According to r²SCAN+rVV10, the (11-20) surface of Ca4ZnSe5 (space group R3m) has an ionization potential of 4.92 eV.
At the DD-r²SCANH level, zinc-blende beryllium monoxide shows a calculated band gap of 10.79 eV. Experimentally, BeO (P63mc) has a band gap of 10.5 eV (300 K, average over anisotropy).